Calculated properties

crystal & space group & case & method & remark & ionisation energy [eV] \\
\hline
Ca$_2$GeP$_2$ & Cmc2$_1$ & (100)-oriented surface, 7.6 Å thick layer & PBEsol & - & 3.30 \\
CdMg$_5$S$_6$ & C2/m & (010)-oriented surface, 16.6 Å thick layer & r2SCAN & - & 5.11 \\
NaMg2AlSe4 & I-42m & (100) surface, 15.7 Å film & HSE06 & - & 6.25 \\
Ti2Pt2InBi & I-42d & (110) surface, 4.4 Å film & HISS & - & 4.34 \\
AlInO$_3$ & - & (100)-cut slab, approximately 10 Å thick, indexed in the ordered unit cell, with Se on the outermost O sites & HSE06 & - & 6.34 \\
Al$_2$PSb & R3m & (11$\bar{2}$0)-oriented surface, 4.1 Å thick layer & HSE06 & - & 5.99 \\
MgVO3 & Cmcm & (110) surface, 9.3 Å film & HSE06 & - & 5.79 \\
pyrite-type SiN$_2$ & - & (110)-oriented surface, 6.3 Å thick layer & PBEsol & - & 5.52 \\
Al$_2$Ga$_2$InP$_5$ & Cm & (010)-oriented surface, 3.9 Å thick layer & r2SCAN & - & 5.98 \\
Hg$_2$Cd$_2$MgS$_5$ & Imm2 & (100)-oriented surface, 6.2 Å thick layer & PBEsol & - & 5.49 \\
Al$_4$GaP$_2$As$_3$ & I$\bar{4}$m2 & (100)-oriented surface, 4.0 Å thick layer & r2SCAN+rVV10 & - & 5.88 \\
SrFeO6I & P312 & (11-20) surface, 5.2 Å film & PBEsol & not the ground state; doubtful & 5.55 \\
Pt$_3$SnS$_8$ & - & Pt$_{\mathrm{S}}^{0}$ (site 1 of 4) in a sheet, simulation box of 36 atoms & HSE03+SOC & doubtful & 6.69 \\
RbCl3 & P-1 & (100) surface, 22.0 Å film & LDA & - & 6.96 \\
ZnCdS$_2$ & Pmn2$_1$ & (110)-oriented surface, 13.7 Å thick layer & rev-vdW-DF2 & - & 5.94 \\
Sc$_2$SiSe & R$\bar{3}$m & (11$\bar{2}$0)-oriented surface, 3.8 Å thick layer & PBEsol & - & 4.31 \\
GeS$_2$ & Fdd2 & (100)-oriented surface, 9.2 Å thick layer & WC & - & 5.45 \\
NiF$_3$ & R$\bar{3}$ & (11$\bar{2}$0)-oriented surface, 4.8 Å thick layer & HISS & - & 11.79 \\
AlIn$_4$PSb$_4$ & Imm2 & (100)-oriented surface, 8.9 Å thick layer & PBEsol & - & 4.75 \\
Ca$_2$NF & Fd$\bar{3}$m & (001)-oriented surface, 7.4 Å thick layer & N12 & - & 2.62 \\
GeSi2 & I41/amd & (100) surface, 7.8 Å film, hydrogen-capped & HSE12s & - & 5.02 \\
YbCsI$_3$ & Pnma & (001)-oriented surface, 12.5 Å thick layer & HSE06 & 4f levels left out & 6.91 \\
CsO$_2$Cl & Cmcm & (100)-oriented surface, 12.9 Å thick layer & HSE06 & - & 5.79 \\
NpLi$_2$Na$_2$O$_5$ & Cm & (010)-oriented surface, 6.7 Å thick layer & r2SCAN & - & 3.54 \\
ZrHfSSe$_3$ & Cm & nanosheet, 2-layer-thick film & LDA & - & 5.89 \\
Zn$_2$BeTe$_3$ & P3m1 & (11$\bar{2}$0)-oriented surface, 8.4 Å thick layer & r2SCAN & - & 5.51 \\
ZrTeS4 & - & Nb substituting for Te in a sheet, 1 in 6 & HSE06 & doubtful & 6.03 \\
Rb2HOBr & P21/m & (010) surface, 8.8 Å film & PBEsol & - & 4.64 \\
Ga$_5$P$_3$As$_2$ & Imm2 & (100)-oriented surface, 7.8 Å thick layer & HSE06 & - & 5.66 \\
LuYO4 & - & (010) film, about 7 Å thick (on the ordered crystal's own axes), with La for the outermost Lu & TM & - & 3.91 \\
Mo$_2$FeRbO$_8$ & P$\bar{3}$ & (10$\bar{1}$0)-oriented surface, 4.9 Å thick layer & HSEsol & not the ground state & 8.74 \\
BiSbSe$_2$Te & P2$_1$/m & nanosheet, thickness 1 layer & TM & - & 5.65 \\